First-principles data

amorphous In-Ga-Zn oxide (In:Ga:Zn = 2:2:1), O atom (neighbours Ga at 1.78 Å (which has 4 O), In at 2.06 Å (5 O); 2.62 Å from the defect) at interstitial H (charge -1; as H on metal; nearest metals In at 1.8 Å, In at 1.9 Å, Ga at 2.7 Å, Ga at 3.2 Å and In at 3.4 Å) by HSE06 on r2SCAN geometries (remark: such values missed their lab check; a learned potential made the glass; usually not the lowest form at this charge) => quadrupole coupling C_Q of ¹⁷O 4.79 MHz, field-gradient asymmetry η 0.62
amorphous HfO2 with 6.7 OH per nm², reaction HfCl4 → HfCl3* + Cl* at a full inhibitor layer of (dimethylamino)trimethylsilane (bound by SiMe3(NMe2) + H* → SiC3H9* + C2H7N; 2.5 per nm²), less one molecule per cell,, 1.19 nm² cell by r2SCAN+rVV10 (remark: an unconfirmed saddle; one patch of a glass that a learned potential made) => Bader charge of the reacting O atom at the transition state -1.33 e, Bader charge of the reacting Cl atom at the transition state -0.68 e
a shorted capacitor of polar (Pca21) Hf0.5Zr0.5O2 (001) between Ti-ended TiN(111) electrodes, 8 cation planes thick, ordered alloy, rock-salt TiN strained to fit the film, abrupt single-domain model, polarization counted from cubic fluorite, with 1/2 F added for each outermost cation at its top interface, polarized toward the top interface by r2SCAN+rVV10 (remark: not checked against measurements) => out-of-plane polarization in the film's middle as a share of the bulk's 97 %
anatase-phase TiO2 in which 1 Sc and 1 Sb replace Ti atoms in a cell of 8 formula units, lowest arrangement found, stress-free, space group Cm by r2SCAN+rVV10 (remark: not checked against measurements) => mean bond length of Ti 1.948 Å, effective coordination number of Ti 5.9, mean bond length of Sc 2.065 Å, effective coordination number of Sc 5.9, mean bond length of Sb 1.972 Å, effective coordination number of Sb 6
dissociation of adsorbed CH3OH into adsorbed CH3O and H on F-precovered Mo(110) (10.7 F atoms per nm²), 1.12 nm² cell by rev-vdW-DF2 (remark: not checked against measurements; the layer rearranges into a lower form than its reference; the layer has a lower arrangement that the search missed) => reaction energy (each species adsorbed separately) -1.25 eV
Mn solute at the Rh Σ5(310)[001] STGB (fcc), substituting for Rh, 4.38 solute atoms per nm² by LDA + Landauer transport (remark: the same calculation in r2SCAN missed its lab check on pure metals' clean boundaries; the solute changed the boundary's structure; what a magnetic solute adds depends strongly on the functional; may not be converged) => specific resistance added to the clean boundary's 0.018 fΩ m², specific resistance 0.560 fΩ m², mean electron reflection probability 56.9 %, Landauer conductance per area 1.016 ×10¹⁵ S/m²
4H-silicon carbide, vacancy-B pair (VC–BC), 4H polytype, charge 0, spin 1/2, on the quasi-cubic site of C and the quasi-cubic site of C, about C1 symmetry, nucleus: Si with 3 C at 1.86 to 1.92 Å, 3.01 Å from the atom with the most spin by HSE (remark: rough, as it's sensitive to the k-mesh; the isotropic part lacks core polarization) => principal ²⁹Si hyperfine value (smallest in size) -36.7 MHz, principal ²⁹Si hyperfine value (middle in size) -38.4 MHz, principal ²⁹Si hyperfine value (largest in size) -66.9 MHz
polar o-phase (Pca21) Hf0.5Zr0.5O2 (111) film with 4 layers of metal ions and vacuum on both sides, polar axis c, Hf and Zr in alternate planes, bare by r2SCAN+rVV10 (remark: not checked against measurements; includes the effect of the field from its faces' net charge) => excess stress per face along the cell's 7.14 Å edge (positive if tensile) 3.32 N/m, excess stress per face perpendicular to the cell's 7.14 Å edge (positive if tensile) 3.10 N/m, magnitude of the shear excess stress per face along the cell's 7.14 Å edge 0.29 N/m
IGZO (InGaZnO4) in P2/m, monoclinic, Co at the Ga position (CoGa), with its cations ordered, in its lowest form at each charge by r²SCAN (remark: the supercell may bias an open shell's anisotropy; not checked against measurements) => slope of the formation energy with tensile biaxial strain in the (001) plane (charge -1, Fermi level at the valence band top) -87 meV/%, slope of the formation energy with tensile strain under uniaxial stress along [100] (charge -1, Fermi level at the valence band top) -8 meV/%
pristine Ru(0001), bis(ethylcyclopentadienyl)ruthenium adsorbed on a full inhibitor layer of 3-hexyne (bound by hexyne → C6H9* + ½ H2; 3.2 per nm²), less one molecule per cell,, 1.57 nm² cell by transition-state theory on r2SCAN+rVV10 (remark: not checked against measurements; with estimated vibrations) => Arrhenius activation energy of molecular desorption (250 °C) 0.65 eV, log10 of the prefactor of molecular desorption in s⁻¹ (250 °C) 18.2, log10 of the rate constant of molecular desorption in s⁻¹ (150 °C) 10.5, log10 of the rate constant of molecular desorption in s⁻¹ (250 °C) 12.0, log10 of the rate constant of molecular desorption in s⁻¹ (350 °C) 13.0
an isolated pair of neutral As and Ba atoms, lowest electronic state found, relative to the separate atoms by scalar-relativistic ωB97M-V (remark: not checked against measurements) => interaction energy (2.2 Å apart) 0.172 eV, interaction energy (2.4 Å apart) -1.066 eV
nitrogen substituting for oxygen in amorphous indium zinc oxide with In:Zn = 1:5, at an O site originally bonded to Zn at 1.93 Å, Zn at 1.99 Å, Zn at 2.04 Å, Zn at 2.07 Å, Fermi level at the conduction band minimum, against ½N2 and ½O2 by HSE06 (relaxed in HSE06) (remark: a learned potential made the glass; not checked against measurements, and a related check on crystals missed; one site in one model) => formation energy (charge +1) 4.98 eV, formation energy (charge 0) 4.92 eV, formation energy (charge -1) 4.44 eV
bare C54-TiSi2(001), N atom (in C12H29N3Ta; bonded to 2 C and Ta) of reacted Ta(NtBu)(NEt2)3 (split into C12H29N3Ta (on Si and Ti) and C4H10N (on Si and Ti)), coverage 0.64 per nm² by RPBE ΔSCF on r2SCAN+rVV10 geometries (remark: its lab check passed, but had no case like this; the thin slab distorts; the surface is metastable, as it has a lower form; other products may be lower) => core-level N 1s binding energy (from the Fermi level, calibrated to one measured line) 398.09 eV
Ge(100)-(2×1), with one H on each dimer atom by r2SCAN ΔSCF on r2SCAN+rVV10 geometries (remark: a 3p hole stands in for the 3d one) => core-level Ge 3d5/2 binding energy (interior line, about 4 Å deep, from the vacuum level, calibrated to one measured line) 33.66 eV
silanol-terminated SiO2 (α-cristobalite, (101) face) with 4.9 single ≡Si–OH sites per nm², surface O atom (bonded to H and Si, and to Hf of the adsorbate; level with the adsorbate-free surface's top heavy atom) beside the adsorbed product of the step O-Hf(NEt2)3* → O-HfH(NEt2)2* + EtN=CHMe (earlier: Hf(NEt2)4 binds at O-H and loses NEt2 as HNEt2), coverage 0.61 per nm² by r2SCAN on r2SCAN+rVV10 geometries (remark: the product may have lower forms) => Bader charge of O (ground state) -1.48 e, Bader charge of O (with the core hole, counting its charge) -0.91 e
HCl-modified α-Al2O3(0001) (7.3 molecules/nm² adsorbed on the bare surface), 1.37 nm² cell by rev-vdW-DF2//r2SCAN+rVV10 (remark: a rebuilt layer, which a real surface needn't reach) => shift of the vacuum level from the unmodified surface (against the potential deep in the slab) 2.33 eV